| compound | space group | theory | electronic DOS in a window of about ±0.2 eV centered on the Fermi energy [states/eV per atom] | VRH shear modulus G [GPa] | polycrystalline Young's modulus (Hill) [GPa] | single-crystal elastic constant C11 [GPa] | single-crystal elastic constant C12 [GPa] | single-crystal elastic constant C13 [GPa] |
|---|---|---|---|---|---|---|---|---|
| tetragonal HfCuSiP | No. 129 | GAM | 0.156 | 129.9 | 307.8 | 310.1 | 131.2 | 91.80 |